{"formula": "In2Bi2S5", "sg": "P-3m1", "xc": "HSE06+D3(BJ)", "density of electronic states g(E) within roughly 0.2 eV on either side of the Fermi level [states/eV per atom]": 0.167}
{"formula": "HfPdCuGe2", "sg": "I-4m2", "xc": "BEEF-vdW", "density of electronic states g(E) within roughly 0.2 eV on either side of the Fermi level [states/eV per atom]": 0.287}
{"formula": "ZrAgCuSn", "sg": "F-43m", "case": "on the lattice of ZrRhCuSn", "xc": "PBEsol", "density of electronic states g(E) within roughly 0.2 eV on either side of the Fermi level [states/eV per atom]": 0.464, "mean Fermi velocity ⟨vF⟩ [10⁵ m/s]": 4.555}
{"formula": "WNbSi2", "sg": "P4mm", "xc": "MS-B86bl", "density of electronic states g(E) within roughly 0.2 eV on either side of the Fermi level [states/eV per atom]": 0.399, "mean Fermi velocity ⟨vF⟩ [10⁵ m/s]": 4.211}
{"formula": "Ti3Ir2CoAl3", "sg": "P-62m", "xc": "PBEsol+SOC", "density of electronic states g(E) within roughly 0.2 eV on either side of the Fermi level [states/eV per atom]": 0.498, "largest atomic spin magnetic moment [μB]": 0.382, "highest atom-resolved orbital moment mL in absolute value [μB]": 0.007}
{"formula": "V2IrC", "sg": "R3m", "xc": "SOGGA", "density of electronic states g(E) within roughly 0.2 eV on either side of the Fermi level [states/eV per atom]": 0.569, "mean Fermi velocity ⟨vF⟩ [10⁵ m/s]": 3.118}
{"formula": "Zr2SbS", "sg": "R3m", "xc": "r²SCAN+rVV10", "density of electronic states g(E) within roughly 0.2 eV on either side of the Fermi level [states/eV per atom]": 0.561, "mean Fermi velocity ⟨vF⟩ [10⁵ m/s]": 5.104}
{"formula": "Ni2Ga2Al", "sg": "P-3m1", "case": "+0.5% biaxial strain in the (0001) plane", "xc": "r2SCAN", "density of electronic states g(E) within roughly 0.2 eV on either side of the Fermi level [states/eV per atom]": 0.248, "strain energy [meV atom⁻¹]": 0.700, "average in-plane normal stress (+ tensile, − compressive) [GPa]": 1.579}
{"formula": "WMo3", "sg": "Cmmm", "xc": "r2SCAN", "density of electronic states g(E) within roughly 0.2 eV on either side of the Fermi level [states/eV per atom]": 0.536, "mean Fermi velocity ⟨vF⟩ [10⁵ m/s]": 7.552, "direction-averaged Drude plasma frequency [eV]": 8.093, "direction-averaged resistivity scaling figure of merit (ρ0λ) [10⁻¹⁶ Ω m²]": 6.946}
{"formula": "SrZnAg", "sg": "P-6m2", "xc": "LDA", "density of electronic states g(E) within roughly 0.2 eV on either side of the Fermi level [states/eV per atom]": 0.585, "mean Fermi velocity ⟨vF⟩ [10⁵ m/s]": 5.886}
{"formula": "TaAg2Cu3", "sg": "P4mm", "xc": "HSE06", "density of electronic states g(E) within roughly 0.2 eV on either side of the Fermi level [states/eV per atom]": 0.451}
{"formula": "ZrAu3", "sg": "P6_3/mmc", "xc": "optB86b-vdW", "density of electronic states g(E) within roughly 0.2 eV on either side of the Fermi level [states/eV per atom]": 0.675}